1. Zn9Pt2Y3 (C2/m), neutral Y monovacancy (next to 4 Pt and 12 Zn), 28-atom supercell: r2SCAN mean radial displacement of the defect's first coordination shell (positive outward) -0.045 Å, maximum displacement of a host atom from its unrelaxed position 0.308 Å
2. In4GaAlSb6 (C2), Si substituting for In (site 2 of 4), 1 in 12: MACE-MPA-0 (machine-learned potential) ΔE_sub 0.69 eV